tantalum tungsten silicide TaW2Si6 [C222, No. 21]; r2SCAN; E_f -0.31 eV per atom
Se11S [P2], temperature: 300; r²SCAN+rVV10; lattice contribution to the c-axis thermal conductivity at room temperature from Boltzmann transport theory at the r2SCAN level 3.16 W m-1 K-1
bismuth(III) oxide [R-3c, No. 167]; HSE06; E_f -1.05 eV per atom; vs experimental value: Bi2O3 (P21/c): formation enthalpy -138 kcal/mol, or -1.2 eV/atom (298 K)
ordered CdSbAs0.25P0.75 [C2, No. 5]; r2SCAN; shear modulus G 21 GPa; Young's modulus 54 GPa